Calculated properties

When a neutral vacant aluminum site (site 1 of 3) in TiAl₃O₆ in R3 (40-atom cell) is calculated with GGA-PBE (remark: doubtful), the average DOS within approximately ±0.4 eV of the Fermi level is 0.131 states/eV per atom and the spin polarization near EF is 72.92 %.

We ran GGA-PBEsol on a neutral O vacancy (site 2 of 4) in Y2TaNbO8 in P2 (24-atom cell, from the pure elements) (remark: doubtful: it includes the strain energy of another functional's geometry) and found that its formation energy is 6.52 eV.